gaseous AcOEt, name: ethyl acetate | binary-encounter-Bethe (BEB) theory on G0W0 levels//ωB97X-D3(BJ) (remark: not checked against measurements) | total electron-impact ionization cross section at 12 eV 0.143 Å² | total electron-impact ionization cross section at 15 eV 0.979 Å² | total electron-impact ionization cross section at 20 eV 3.70 Å² | total electron-impact ionization cross section at 30 eV 8.17 Å² | total electron-impact ionization cross section at 50 eV 12.3 Å² | total electron-impact ionization cross section at 70 eV 13.4 Å²
elementary step AlH(CH3)2* → Al(CH3)2* + H* on the Al/Ni-terminated NiAl(110) surface precovered by 2.4 acac nm⁻², 1.64 nm² cell, acac: acetylacetonate | rev-vdW-DF2 (remark: this method puts whole depositions too far uphill; an adsorbed state may be short-lived; the layer rearranges into a lower form than its reference) | reaction energy (each species adsorbed separately) -0.54 eV